DFT results

Calculations on Ti₃GeO₈ in Cmmm with TASK yield a theoretical band gap of 2.44 eV.
Calculations on Al₂Ca₃O₆ in I4/mmm with DD-RSH-CAM yield a theoretical band gap of 5.90 eV.
Calculations on Bi₂Ba₂O₅ in P2₁/c with DD-r²SCANH with spin-orbit coupling yield a theoretical band gap of 3.35 eV.
Calculations on MgCd2Se3 in Imm2 with DD-r²SCANH with spin-orbit coupling yield a theoretical band gap of 2.60 eV.
Calculations on ZnAu₂Li₆ in P3̄m1 with r2SCAN yield a theoretical band gap of 0.00 eV.
With HSE06, we obtain for Cs2InBr5 in I4mm a theoretical band gap of 3.64 eV.
Calculations on Ba2SrMoO6 in P21/c with HSE06 yield a theoretical band gap of 3.61 eV.
Calculations on MnCa₄Se₅ in I4̄ with HSE06 yield a theoretical band gap of 3.41 eV.